DFT results

We ran GGA-PBEsol on Mo2CoNiP2 [P-62m] (+1% biaxial strain in the (0001) plane) and found that its electronic density of states near the Fermi level (within about 0.4 eV) is 0.687 states/eV per atom.

When Sc2Ru2AsP [P-6] is calculated with DFT-LDA, the electronic density of states near the Fermi level (within about 0.4 eV) is 0.389 states/eV per atom.

We ran optB88-vdW on Pt4 S3 Se5 [P3m1] (strained +1.5% in shear between [0001] and [1-100]) and found that its electronic density of states near the Fermi level (within about 0.4 eV) is 0.180 states/eV per atom, its energy relative to the unstrained structure is 0.335 meV atom⁻¹ and its stress in shear is 0.338 GPa.

When In6 N1 Sb5 [P31m] ((0001)-plane biaxial strain: -1.2%) is calculated with SCAN, the electronic density of states near the Fermi level (within about 0.4 eV) is 0.086 states/eV per atom.

When N6 Nb1 Ti2 W3 [P3m1] (at p = 7.5 GPa) is calculated with r²SCAN, the electronic density of states near the Fermi level (within about 0.4 eV) is 0.384 states/eV per atom.

When LaIn6 [P4/nbm] (+3% uniaxial strain along [100]) is calculated with GGA-PBEsol, the electronic density of states near the Fermi level (within about 0.4 eV) is 0.295 states/eV per atom and the uniaxial stress σ (positive in tension) is 2.061 GPa.

When S5 Se3 Sn1 Ta1 W2 [P3m1] ((0001)-plane biaxial strain: +1.6%) is calculated with PBE+D3(BJ) (remark: doubtful: the result may owe much to the strain of another method's geometry), the electronic density of states near the Fermi level (within about 0.4 eV) is 0.314 states/eV per atom.

When dimolybdenum carbide [Pbcn] (+3% [100] uniaxial strain) is calculated with PW91, the electronic density of states near the Fermi level (within about 0.4 eV) is 0.623 states/eV per atom.

When HfTa3Si4 [Pm] is calculated with DFT-LDA, the electronic density of states near the Fermi level (within about 0.4 eV) is 0.480 states/eV per atom.

When C1 N5 Nb5 Ti1 [P3m1] (at p = 8 GPa) is calculated with PW91, the electronic density of states near the Fermi level (within about 0.4 eV) is 0.424 states/eV per atom.

We ran DFT-LDA on Al6 Cu2 Mn3 Pt1 [P2/m] (at p = 4.5 GPa) and found that its electronic density of states near the Fermi level (within about 0.4 eV) is 0.496 states/eV per atom, its spin polarization ratio near the Fermi energy is -28.41 % and its highest spin magnetic moment among all atomic sites is 1.917 μ_B.

We ran r²SCAN on MoNb3O8 [Cm] (at 6 GPa) and found that its electronic density of states near the Fermi level (within about 0.4 eV) is 0.228 states/eV per atom.